Crystal & System & Method & Remark & Ground-state Bader charge of Mo [e] & Q_Bader of Mo (final state, incl. core-hole charge) [e] & Range of initial-state Mo 3d5/2 core-level shifts among like atoms (max − min) [eV] \\
\hline
bare Mo(110) & surface Mo atom (bonded to H and 10 Mo, and to C of the adsorbate; level with the adsorbate-free surface's top heavy atom; one of 2 alike) beside intact adsorbed Pt(MeCp)Me3, coverage 0.89 per nm² & r2SCAN on r2SCAN+rVV10 geometries & partly dissociated, with a bond stretched by over 18% & 0.13 & -0.33 & 0.20 \\